{"compound": "Pbcn-phase HfO2 with Nd substituting 6.25% of the cations, compensated by O vacancies at 1.56% of O sites", "system": "clamped to the polar phase's (001) plane at -2% biaxial strain, in its own lowest orientation, one quasi-random Hf30Nd2O63 cell", "method": "r2SCAN+rVV10", "effective coordination number of Nd": 5.9, "mean bond length around Nd [Å]": 2.333, "effective coordination number of Hf": 5.7, "mean bond length around Hf [Å]": 2.073, "effective coordination number of O": 2.8, "mean bond length around O [Å]": 2.079}
{"compound": "gas-phase dissociative electron attachment e⁻ + MnCp(C2H4)(CO)2 → MnCp(CO)2⁻ + C2H4", "method": "B2GP-PLYP-D3(BJ)//ωB97X-D3(BJ)", "remark": "not checked against measurements; the double hybrid and the other functionals disagree; spin-contaminated", "thermochemical threshold Eth(0 K) [eV]": 1.35}
{"compound": "wurtzite AlN", "space_group": "P63mc", "system": "Ga on Al's site next to Li on Al's site, charge +1, spin 3/2, about Cs symmetry, nucleus: Al with 4 N at 1.87 to 1.90 Å, 1.9 Å from the atom with the most spin, mean of 2 alike", "method": "HSE", "remark": "the isotropic part lacks core polarization", "aluminum-27 A-tensor principal value closest to zero [MHz]": -8.27, "²⁷Al principal hyperfine constant Aii (middle in magnitude) [MHz]": -9.40, "²⁷Al principal hyperfine constant Aii (largest in magnitude) [MHz]": -9.53}
{"compound": "amorphous indium-zinc oxide (1:2 In:Zn)", "system": "O atom (bonded to 2 In and 1 Zn; 2.80 Å from the defect) at interstitial H (charge -1; as H on metal; nearest metals Zn at 1.6 Å, Zn at 1.7 Å, In at 2.8 Å, Zn at 2.8 Å and Zn at 3.3 Å)", "method": "r²SCAN", "remark": "not checked against measurements; a learned potential made the glass; usually not the lowest form at this charge; without the cell's charged background, about 0.2 eV higher per unit of positive charge; with the core hole its sign may differ", "O 1s XPS binding energy shift (initial-state approximation) referenced to the mean of all O sites in the defect-free film [eV]": -0.26, "ΔEB(O 1s, initial state) with respect to the same site in the defect-free cell [eV]": -0.17}
{"compound": "Nb-substituted In2O3 (Ia-3, 1.56% of In atoms replaced, dopant density 4.8×10²⁰ cm⁻³)", "system": "periodic array of neutral dopants, site beside 6 O, at the undoped r2SCAN lattice, site symmetry 2, no spin-orbit coupling", "method": "LAK on r2SCAN geometries", "remark": "not checked against measurements", "rms electron–defect scattering matrix element of the dopant multiplied by supercell volume Ω, for q = 0.54 Å⁻¹ at 0.99 eV from the conduction band edge [eV Å³]": 62}
{"compound": "RuO4 on an initially clean (100) surface of Si0.5Ge0.5 with tilted (buckled) dimers in a p(2×2) arrangement", "system": "coverage 0.82 per nm², reacted: split into RuO (on Ge and Si), 2 × O (on Ge and Si) and O (on Si), 3 Ru-O bonds opened", "method": "rev-vdW-DF2//r2SCAN+rVV10", "remark": "the same calculation in r2SCAN+rVV10 missed its lab check; one random arrangement of the alloy; other products may be lower", "reactive chemisorption energy, gas-phase reference (negative = exothermic) [eV]": -6.68}
{"compound": "α-cristobalite SiO2(101) with 4.9 single silanols per nm²", "system": "band of the rock of CH3 bonded to Si (mixed with the antisymmetric Si-C stretch of CH3 bonded to Si; the 2nd highest in wavenumber of 3 such; 2 modes per cell) at the reacting site before the step O-SiMe3* + SiH2Cl2 → O-SiH2Cl* + SiMe3Cl (earlier: SiMe3(NMe2) binds at O-H and loses NMe2 as HNMe2), 1.6 nm² cell", "method": "r2SCAN+rVV10", "remark": "such values missed their lab check in r2SCAN+rVV10", "intensity-weighted average harmonic wavenumber [cm^-1]": 762, "ω_harm (D in place of H) [cm^-1]": 621}
{"compound": "zircon-type hafnium orthosilicate", "system": "substitutional Ni on the Hf site (Ni_Hf), charge 0, spin 1, about C1 symmetry, nucleus: O with 1 Si at 1.63 Å, 1 Hf at 2.06 Å and 1 Ni at 2.14 Å, 2.14 Å from the atom with the most spin", "method": "HSE", "remark": "the sign means little, as η is near 1", "quadrupolar coupling constant χ of oxygen-17 [MHz]": 3.36, "electric field gradient asymmetry parameter": 0.93}